{"compound": "tetragonal V2FeCoPd6Ni6", "space_group": "I-42m", "method": "PW91", "remark": "doubtful: it includes the strain energy of another functional's geometry", "ΔH_mix relative to VFePd3Ni3 (P-4m2) and VCoPd3Ni3 (P-4m2) [meV atom⁻¹]": 1.955}